Calculated properties

1. Hf(HN(CH3)2)CpN adsorbed on Hf/N-terminated HfN(100): rev-vdW-DF2 shortest interfacial Hf–N bond, adsorbate Hf to surface N 2.28 angstrom, nearest-neighbour distance from adsorbate Hf to surface Hf 3.03 angstrom, shortest interfacial C–Hf bond, adsorbate C to surface Hf 2.79 angstrom, shortest interfacial N–Hf bond, adsorbate N to surface Hf 1.99 angstrom, d_max(Hf-N) within the adsorbate 2.37 angstrom, d_max(C-N) within the adsorbate 1.48 angstrom